| formula | space group | case | functional | remark | energy of substitution [eV] |
|---|---|---|---|---|---|
| NiTa2O6 | P42/mnm | P substituting for Ni, 1 in 4 | r2SCAN+rVV10 | - | 2.0 |
| La2Ag4ZnAl3 | C222 | Ge_{Al} (4-fold site), 1 in 9 | HSE | - | -0.2 |
| Sc6RuTe2 | P31m | Se_{Te}, 1 in 6 | r2SCAN+SOC | doubtful: it includes the strain energy of another functional's geometry | -0.5 |
| In2Te5 | P1 | Mn_{In} (site 2 of 2), 1 in 8 | SOGGA | doubtful: it includes the strain energy of another functional's geometry | 1.1 |